According to B3LYP-D4/C-PCM with no outer waters, Ca(NH2OH)(H2O)7²⁺ (aq) (square antiprismatic, singlet, ligand bound by 1 O on N, protonated at amine N; ligand, in any protonation state: hydroxylamine) has a bond length from Ca to the ligand's O on N of 2.425 Å, a shortest calcium–water bond length of 2.442 Å and a length of the longest calcium–water bond of 2.587 Å.